{"compound": "TaMoS2Se2", "space_group": "#10", "method": "r2SCAN+D3(BJ)", "volume [Å³ per atom]": 20}
{"compound": "intermetallic Ti4Nb4Zn (1 0 0) surface", "space_group": "#139", "system": "9.4 Å thick film", "method": "BEEF-vdW", "remark": "doubtful: it includes the strain energy of another functional's geometry", "surface energy [J/m²]": 2.2}
{"compound": "Bi2WO6", "space_group": "P42/mnm", "system": "neutral H interstitial, 36-atom cell", "method": "r2SCAN+D3(BJ)", "net spin moment of the cell [μB]": 1, "largest spin moment on one atom [μB]": 0.751}
{"compound": "BaMgAg2V2O8", "space_group": "#147", "system": "Sn atom occupying a vanadium lattice site (Sn_V), 1/6 substitution", "method": "r2SCAN0", "calculated widest gap near the Fermi level [eV]": 2.807, "calculated gap between filled and empty levels [eV]": 2.118, "net spin moment of the cell [μB]": 1, "largest spin moment on one atom [μB]": 0.457}
{"compound": "tantalum telluride (TaTe5)", "space_group": "#63", "method": "r2SCAN+D3(BJ)", "energy of formation [eV per atom]": -0.2}
{"compound": "intermetallic PtAu5 (0 1 0) surface", "space_group": "#65", "system": "11.9 Å thick film", "method": "PBEsol", "surface energy [J/m²]": 1.3}
{"compound": "orthorhombic IrSi (0 1 0) surface", "system": "6.5 Å thick film", "method": "r2SCAN", "density of states within about 0.2 eV of the Fermi level [states/eV per atom]": 0.434}
{"compound": "YScIn2N4", "space_group": "P21/m", "system": "(010) surface, 6.6 Å film", "method": "PBEsol", "surface energy [J/m²]": 2.0}